Task: estimate the scalar-relativistic LDA result for a pair of neutral As and In atoms in vacuum (head-on impact, CM-frame energies, lowest electronic state obtained) (remark: not checked against measurements).
Answer: minimum internuclear distance at a collision energy of 1 eV 1.864 Å, minimum internuclear distance at a collision energy of 3 eV 1.769 Å, minimum internuclear distance at a collision energy of 10 eV 1.594 Å, minimum internuclear distance at a collision energy of 30 eV 1.375 Å, minimum internuclear distance at a collision energy of 100 eV 1.117 Å and minimum internuclear distance at a collision energy of 300 eV 0.892 Å

Task: estimate the rev-vdW-DF2//r²SCAN+rVV10 result for the reaction SiH2Cl2 → SiH2Cl* + Cl* on unpassivated, adsorbate-free p(2x2) Ge(100) with asymmetric surface dimers (1.28 nm² supercell) (remark: r2SCAN+rVV10 missed its lab check on barriers; a lower path may exist).
Answer: energy barrier with respect to the adsorbed state 0.32 eV and apparent barrier (transition state vs. separated reactants) -0.09 eV

Task: estimate the r²SCAN+rVV10 with PBEsol's Born charges and ε∞ result for Al-doped rutile TiO2 with 2 Al replacing Ti and 1 O vacancy per 8 formula units (pseudomorphic (100) film on RuO2, lowest-energy arrangement identified, space group P1, parent rutile axes, single-domain constant-strain response at 0 K) (remark: this method missed its lab check; functionals give different space groups; the cell is polar, so this may be a frozen ferroelectric's response; undoped rutile TiO2 comes out much too soft).
Answer: Tr(ε_static)/3 42.6, through-thickness static relative permittivity 31.6, a-axis static dielectric constant 31.6, ε_b(0) 31.7 and ε_c(0) 64.3

Q: What does DFT-r2SCAN give for a random diamond-cubic Si0.75Ge0.25 alloy?
A: The lattice parameter (a) is 5.496 Å, the average Ge-Ge nearest-neighbor distance is 2.438 Å, the average Ge-Si bond length is 2.398 Å and the average Si-Si nearest-neighbor distance is 2.362 Å.

Task: estimate the DFT-HSE06 result for a vacancy of Sn next to interstitial H in rutile SnO2 [P42/mnm] (charge -2, spin 1/2, about C1 symmetry, nucleus: Sn with 6 O at 2.02 to 2.07 Å, 2.07 Å from the atom with the most spin) (remark: the isotropic part lacks core polarization).
Answer: isotropic ¹¹⁹Sn hyperfine coupling constant A_iso 233 MHz and ¹¹⁹Sn dipolar hyperfine coupling T (A∥ = a_iso + 2T) 5.48 MHz

Task: estimate the r²SCAN+rVV10 result for cerium-doped Hf0.5Zr0.5O2 in the polar Pca2_1 phase, Ce on 18.8% of cation sites (zero stress, one Hf13Zr13Ce6O64 special quasirandom structure (SQS)).
Answer: volume per cation site 35.00 Å3 and ⟨δ_polar⟩ of the anions from fluorite sites 0.248 Å

Task: estimate the r²SCAN+rVV10 result for monoclinic (P21/c) HfO2 with Se on 6.25% of the anion sites (stress-free, Hf32O60Se4 cell).
Answer: monoclinic angle β 97.9 degrees and volume per cation site 35.94 Å3

Q: What does DFT-HSE06 give for an adatom of H on free-standing monolayer WS2 (2H) under 4% biaxial tension (remark: depends on the cell's size; the same atoms are lower as another defect; not checked against measurements)?
A: The binding energy of the free neutral atom to the sheet (positive if bound) is 0.62 eV.

Task: estimate the r²SCAN+rVV10 result for an O atom (in Cl3H2HfO3Ti; bonded to H and Hf; accepting an H bond from O) of the adsorbed product of the step Hf-O-H* + TiCl4 → Hf-O-TiCl3* + HCl (earlier: HfCl4 binds at O-H and loses Cl as HCl, then H2O replaces the grafted group's Cl with OH, releasing HCl (three times)) on silanol-terminated SiO2 (α-cristobalite, (101) face) with 4.9 single ≡Si–OH sites per nm² (surface coverage 0.61 nm⁻²) (remark: the product may have lower forms).
Answer: d(O–H) 0.96 Å, d(O–Hf) 1.95 Å, H···acceptor distance of the hydrogen bond accepted from O 1.86 Å and height along the surface normal, measured from the adsorbate-free slab's topmost heavy atom 1.6 Å

Task: estimate the RPBE on r²SCAN geometries result for W-site Au in amorphous WN (arithmetic mean over sites) (remark: not checked against measurements; a learned potential made the glass; some hops differ from the host atom's; only 2 sites gave a value; sites were chosen for an easy hop of the host's atom).
Answer: vacancy binding energy, E_b, with a neighbouring W vacancy (positive if attractive) -0.44 eV

Task: estimate the PBE0-D3(BJ) result for the gas-phase reaction [NbMe5]2 → 2 NbMe5 (remark: not checked against measurements; the dimer is a loose pair).
Answer: enthalpy of dissociation at 298 K 14.6 kJ mol⁻¹ and entropy of reaction, ΔS_rxn (T = 298 K, P = 1 bar) 155 J/(mol K)

Q: What does DFT-r2SCAN give for a missing O atom neighboring F incorporated on the O sublattice in hexagonal La2O3 [P-3m1] (ground-state configuration along the migration path) (remark: the pair may not be bound; a rival form or path lies close; an unsure charge correction; not checked against measurements)?
A: The relaxation volume in charge state +3 with the Fermi level at the valence band maximum is 8.2 Å3 and the V_rel (q = +3, E_F = CBM) is 9.1 Å3.